According to SevenNet-l3i5 (machine-learned potential), rhombohedral Pd2CuSn3 (R-3c, no. 167) has an elastic constant C44 of 31.21 GPa and a Poisson's ratio (Hill average) of 0.426.
According to MACE-MPA-0 (machine-learned potential), tetragonal GeTi4C4Sn (I-4, no. 82) has an elastic constant C44 of 11.61 GPa, a Poisson's ratio (Hill average) of 0.450, a longitudinal speed of sound in a polycrystal of 5.138 km/s, a transverse speed of sound in a polycrystal of 1.549 km/s and an elastic Debye temperature of 211.6 K.